a 4-atom Sn cluster on bare wurtzite ZnO(10-10), lowest form found, unreacted with the surface by DFT (PBEsol) (remark: the same calculation in r2SCAN+rVV10 missed its lab check) → reaction energy for dissociation into adsorbed fragments of 2 and 2 atoms 1.29 eV
4-atom Mn cluster on the clean buckled-dimer Si(100)-p(2×2) surface, lowest-energy isomer identified, without surface reaction by rev-vdW-DF2 (remark: the same calculation in r2SCAN+rVV10 missed its lab check; includes a change of depth between the clusters; its magnetic state differs between methods; the flat form isn't level) → reaction energy for dissociation into adsorbed fragments of 2 and 2 atoms 0.63 eV